Simulation summary

hybrid DFT (HSE06) run on Ti2Rh (I4/mmm), -1% strain applied along the [001] axis finished: computed E_gap = 0.00 eV; vs observed: unstrained Ti2Rh (phase not stated): band gap = 0 eV (a metal, no gap)
WC run on Hf6W3PdAu2 (Cmmm) finished: electronic density of states near the Fermi level (within about 0.4 eV) = 0.752 states/eV per atom
SOGGA run on Rb2CaMgBi2 (P-4m2) finished: m_h* (harmonic average over directions) = 0.662 m0, modulus of rigidity (Hill average) = 10.38 GPa, aggregate Young's modulus Y (VRH) = 26.34 GPa, stiffness matrix element C11 = 39.61 GPa, stiffness matrix element C12 = 8.59 GPa
HSEsol run on InGa2P3 (I-4m2), biaxially strained by -3% in the (001) plane finished: computed smallest direct gap = 2.129 eV
rigid-ion Morse (force field) run on BaSr2ZnSi2O8 (P-3m1) finished: lowest q = 0 optical phonon frequency ν_opt (minus sign if imaginary) = 47.99 cm⁻¹
DFT (PBEsol) run on NaAgMgSnS4 (I-4) finished: lowest q = 0 optical phonon frequency ν_opt (minus sign if imaginary) = 50.96 cm⁻¹
DFT-LDA run on RhAsO4 (Cmmm), same cell size and shape as RhSbO4 finished: electronic density of states near the Fermi level (within about 0.2 eV) = 0.394 states/eV per atom
DFT (r2SCAN) run on Ca2LaNbO6 (R3), biaxially strained by -1% in the (0001) plane finished: computed E_gap = 4.23 eV